{"formula": "ε-Ag₃Sn", "sg": "Pmmn, #59", "case": "+0.8% biaxial strain in the (010) plane", "xc": "CHGNet 0.3.0 (machine-learned potential)", "total energy per atom referenced to zero strain [meV per atom]": 0.477, "direction-averaged in-plane stress σip (positive for tension) [GPa]": 0.477}
{"formula": "alpha-cristobalite silica", "case": "+2% uniaxial strain along [110], other dimensions held", "xc": "non-SCC DFTB (tight binding)", "total energy per atom referenced to zero strain [meV per atom]": 1.114, "uniaxial stress (+ tensile, − compressive) [GPa]": 1.330}
{"formula": "HfZr₂S₃Se₃", "sg": "P3m1, #156", "case": "-4.5% uniaxial strain along [11-20], other dimensions held", "xc": "r²SCAN+D3(BJ)", "total energy per atom referenced to zero strain [meV per atom]": 22.57, "uniaxial stress (+ tensile, − compressive) [GPa]": -6.919}
{"formula": "rhombohedral cesium germanium bromide", "sg": "R3m, #160", "case": "+2% biaxial strain in the (0001) plane, other dimensions held", "xc": "PBE", "total energy per atom referenced to zero strain [meV per atom]": 1.744, "direction-averaged in-plane stress σip (positive for tension) [GPa]": 0.370}